Computed values

B2GP-PLYP-D3(BJ)//ωB97X-D3(BJ) predicts that the gas-phase ion-pair formation e⁻ + RhCp → Rh⁺ + Cp⁻ + e⁻ (remark: not checked against measurements; an atom's spin-orbit lowering may be too small) has an Eth (thermochemical, 0 K) of 8.80 eV.

LC-ωPBE-D3(BJ)/SMD//B3LYP-D4 predicts that the aqueous cleavage of the Si-O bond of Si(OSi(OH)3)2(OH)-OSi(OH)3 (a cluster model of SiO2) by water (associative route in pure H₂O, 3 explicit waters in addition to the reactants) (remark: this method missed its lab check) has a Gibbs free energy of association of the separated reactants into the reactant complex at 25 °C of 0.5 kJ/mol, a ΔG(separated reactants → intermediate adduct) at 25 °C of 70.7 kJ/mol, a free energy of the second transition state (Si–O bond breaking and hydrogen transfer) with respect to the isolated reactants at 25 °C of 81.4 kJ/mol and a ΔGPC relative to isolated reactants (T = 25 °C) of 24.3 kJ/mol.

r²SCAN + T-matrix and Boltzmann transport gives O on C's site in 3C-SiC in F-43m (charge +1, 1 unpaired electron, no free-carrier scattering, 1e20 defects/cm³) (remark: this method missed its lab check on dopants that give free carriers; leaves out scattering by the defect's spin or reorientation) a lattice thermal conductivity at 300 K with defect scattering from the mass difference only of 499 W/(m K).

detailed balance with unit sticking on optB88-vdW//rev-vdW-DF2 gives O₂ adsorbed on IrAl(110) exposing both Al and Ir atoms (remark: the same calculation in rev-vdW-DF2 missed its lab check on binding energies; some starts fell apart, so it may be short-lived) a log10 k_des(200 °C) in s⁻¹ of 2.3, a log10 k_des(300 °C) in s⁻¹ of 4.8 and a log10 k_des(400 °C) in s⁻¹ of 6.4.

B3LYP-D4/C-PCM predicts that the first transition state in the aqueous cleavage of the Si-H bond of SiH(SiH3)2-H (a cluster model of silicon) by water (helped by HF) (3 further explicit waters, etchant at 1 mol/L, associative path; at this point: Si-O forms and H transfer) has a r(Si–H_leaving) of 1.595 Å, an imaginary frequency magnitude of 179 cm^-1, a forming Si–O bond distance of 2.031 Å and an attack angle relative to the bond to the leaving group of 176 deg.

r²SCAN on HSE06 geometries gives the In vacancy paired with substitutional Ga on the In site (V_In–Ga_In) in bixbyite In₂O₃ (charge 0, spin 1/2, on the In site with 6 O at a mean 2.19 Å and the In site with 6 O at a mean 2.19 Å, about C1 symmetry, nucleus: O with 1 O at 1.31 Å and 2 In at 2.44 to 2.47 Å, 1.31 Å from the atom with the most spin) (remark: the sign means little, as η is near 1) an electric quadrupole interaction constant eQV_zz/h of O-17 of -14.0 MHz.

r²SCAN+rVV10 gives the reaction O-H* + Ru(cymene)(chd) → O-Ru(cymene)(chd·H)* (Ru(cymene)(chd) = (1,3-cyclohexadiene)(p-cymene)ruthenium) on amorphous HfO2 with 6.7 OH per nm² (1.19 nm² cell) (remark: this method missed its lab check on barriers; a lower path may exist; one patch of a glass that a learned potential made) an energy barrier with respect to the adsorbed state of 1.10 eV and an apparent barrier (transition state vs. separated reactants) of -0.34 eV.

harmonic transition-state theory on rev-vdW-DF2 gives the Co(NO)_ads → Co_ads + NO_ads step on the Si-terminated CoSi₂(111) surface (remark: this method missed its lab check on barriers; an earlier saddle may be higher) a log10(kf/s⁻¹) at 200 °C of -3.9, a log10(kf/s⁻¹) at 300 °C of -1.1, a log10(kf/s⁻¹) at 400 °C of 0.8 and a log10(k_rev/s⁻¹) at 300 °C, per site at unit coverages of 9.2.

r²SCAN+rVV10 predicts that a rearranged form of amorphous InGaZnO4 with OH (surface unit cell of 1.16 nm²) (remark: one patch of a glass that a learned potential made) has an E_HOMO of the slab's top half (vs. vacuum level) of -6.33 eV and a lowest unoccupied eigenvalue of the upper half of the slab, aligned to the vacuum level of -4.21 eV.

rev-vdW-DF2 with HSE06 band edges predicts that interstitial Al in cubic Sc2O3 in Ia-3 (with the pure elements as reservoirs) (remark: a lower state may be missing; an unsure finite-size correction; not checked against measurements) has a formation energy for EF in the middle of the band gap of 0.42 eV and a most stable charge state with the Fermi level at midgap of 3 e.

DFT (LDA) gives (Y, V) co-doped monoclinic ZrO₂ (P21/c) with 9.38% Y and 9.38% V on the cation sites (unstressed, disorder represented by a single Zr₂₆Y₃V₃O₆₄ quasirandom cell) (remark: not checked against measurements) a shortest pseudocubic lattice parameter of 5.078 Å, a bpc (apc ≤ bpc ≤ cpc) of 5.147 Å and a long-axis lattice parameter of the pseudocubic cell of 5.288 Å.

HISS gives Ga-site Si with added H close to the a-SiO₂/a-InGaZnO₄ interface (at a depth of 2.5 Å in amorphous InGaZnO₄ from interface 1) (remark: one site in one model; not checked against measurements) a dissociation energy for release of a free H atom, EF = E_VBM of a-InGaZnO₄ of 5.63 eV, an energy gain on capture of a free H atom (positive if bound), Fermi level at the centre of the a-InGaZnO₄ gap of 3.86 eV and a H binding energy with EF at the conduction band edge of a-InGaZnO₄ (free-atom reference, positive = bound) of 2.08 eV.

B3LYP-D4/C-PCM gives the first-formed intermediate of the aqueous etch step in which H2O, with the help of H₃PO₄, breaks the Si-N bond of Si(NH₂)₃-NHSi(NH₂)₃ (a cluster representing silicon nitride) (3 further explicit waters, etchant at 1 mol/L, associative path; at this point: adduct) a r(Si–N_leaving) of 1.757 Å, a d(Si–O) of the new bond of 1.891 Å and a ∠(new ligand–central atom–leaving group) of 93 deg.

transition-state theory on ωB97M-V//r²SCAN+rVV10 gives tricarbonyl(2,3-dimethylbutadiene)ruthenium adsorbed on a full inhibitor layer of (dimethylamino)trimethylsilane (bound by SiMe3(NMe2) + H* → SiC3H9* + C2H7N; 2.8 per nm²), less one molecule per cell, on a-SiO₂ slab with 4.1 surface OH per nm² (1.45 nm² surface unit cell) (remark: not checked against measurements; one patch of a glass that a learned potential made; the slab has a lower form; with estimated vibrations) a log10[k_des,mol (s⁻¹)] at 150 °C of 11.2 and a log10[k_des,mol (s⁻¹)] at 250 °C of 12.6.

rev-vdW-DF2 gives N2O adsorbed on Rh(111) precovered with 6.0 Cl per nm² (1.01 nm² cell) a net Bader charge of the adsorbate of -0.08 e, a Δφ on adsorption of 0.00 eV and a highest harmonic vibrational frequency of the adsorbate of 2315 cm^-1.

r²SCAN on PBEsol geometries predicts that amorphous W80P20 (melt-quenched) (remark: a learned potential made the glass) has a density of states at the Fermi level of 0.60 states/(eV atom).

rev-vdW-DF2//r²SCAN+rVV10 predicts that the removal of one surface atom as SiBr4(g) on initially bare Si0.5Ge0.5(100), with buckled dimers (p(2×2)), after adsorbing 13.1 Br per nm² (surface unit cell of 1.23 nm²) (remark: not checked against measurements; a rebuilt layer, which a real surface needn't reach; an upper bound; one random arrangement of the alloy) has a ΔE_rem (minimum over sites found, any ligands supplied by the surface) of 0.70 eV.

LAK on r²SCAN geometries predicts that interstitial H (charge 0; as H on metal; nearest metals Zn at 1.8 Å, In at 2.0 Å, Zn at 2.8 Å, Zn at 2.9 Å and Zn at 3.0 Å) in amorphous InZnO_x (In/Zn = 1/5) (remark: not checked against measurements; a learned potential made the glass; the structure isn't a minimum in HSE06; this form is never the stable one in HSE06) has an rms width of the whole ESR spectrum from In, Ga and H hyperfine coupling of 23.5 mT, a residual In, Ga and H hyperfine-induced ESR width without the dominant nucleus (SD of the full spectrum about its centre) of 15.4 mT and a spin participation ratio (as a fraction of a cell of about 150 atoms) of 0.050.

r²SCAN+rVV10 predicts that Ta(NMe2)5 adsorbed on θ-TaN(0001), with a full layer of NH in the places of the next N (not dissociated, surface concentration 1.12E14 cm-2) (remark: an idealized termination) has an E_def(surface) of 0.01 eV, an energy cost of distorting the adsorbate from its free geometry to its adsorbed geometry of 0.04 eV, an interaction energy of the deformed adsorbate and surface of -0.94 eV and a nonlocal dispersion contribution to the adsorption energy of -0.87 eV.

optB88-vdW//r²SCAN+rVV10 gives Mo(CO)6 adsorbed on a full inhibitor layer of trichloro(propyl)silane (bound by Si(nPr)Cl3 + H* → SiC3H7Cl2* + HCl; 2.7 per nm²) on amorphous Al2O3 with 7.2 OH per nm² (1.11 nm² cell) (remark: not checked against measurements; one patch of a glass that a learned potential made; the slab has a lower form) an adsorption energy of the intact molecule, negative when bound of -0.96 eV.

RPBE//r²SCAN+rVV10 predicts that the etch reaction ZnO(s) + 2 HCl(g) + N2H4(g) → ZnCl2(N2H4)(g) + H2O(g) of ZnO(s) in P63mc (remark: only r2SCAN+rVV10 has a lab check's verdict) has an energy of the overall reaction per atom removed of -1.51 eV.

HSE06+rVV10 on r²SCAN+rVV10 geometries gives lone tungsten atom on a free-standing one-layer 1H-MoSe₂ membrane with a small pore of two neighbouring missing Se columns (remark: the same calculation in r2SCAN+rVV10 missed its lab check; a lower state that displaces an atom of the sheet isn't counted) a binding energy at the most stable site, relative to the free atom (positive = bound) of 6.64 eV and an energy at the most stable site relative to an adatom on the pristine sheet of -5.08 eV.

scalar-relativistic r²SCAN predicts that an isolated pair of neutral F and Mg atoms (lowest electronic state found, classical scattering by the repulsive part of the potential, F striking Mg at rest, by laboratory energy) (remark: not checked against measurements) has a stopping cross section due to elastic nuclear collisions at 178 eV of 184 eV Å², a stopping cross section due to elastic nuclear collisions at 534 eV of 268 eV Å², a stopping cross section due to elastic nuclear collisions at 1782 eV of 378 eV Å² and a stopping cross section due to elastic nuclear collisions at 5345 eV of 445 eV Å².

r²SCAN+rVV10 gives a single Cu adatom on two layers of pseudomorphic Cu on Ir(111) (remark: the added element's arrangement is assumed) a shortest distance to an Cu atom at the transition state of the lowest-barrier hop of 2.30 Å, a height h at the TS of the most favorable hop, above the top atom of the clean surface of 1.63 Å, a Bader charge at the saddle point of the lowest-barrier hop of -0.05 e and an absolute value of the Hirshfeld-projected spin moment on the adatom, easiest-hop TS of 0.00 Bohr magnetons.